Computed values

DFT (PBEsol) predicts that the (110) Ti4TaCo5 surface [P4/mmm, No. 123] (8.2 Å thick) has a net magnetic moment of 0.03 μB/atom.

DFT (r2SCAN) gives a sheet of AsP [P3m1] (4 layers) (remark: doubtful: the smearing may have much effect on the result) an ionization energy of 5.57 eV.

vdW-DF2 predicts that Ga replacing Zn in SrZnSn2 [P2_1/m, No. 11] (25% Ga doping) has a density of states within about 0.4 eV of the Fermi level of 0.259 states/eV per atom.

hybrid DFT (HSE06) predicts that the (11-20) MgCd2HgTe4 surface [P3m1, No. 156] (11.5 Å thick) has an ionization energy of 5.77 eV.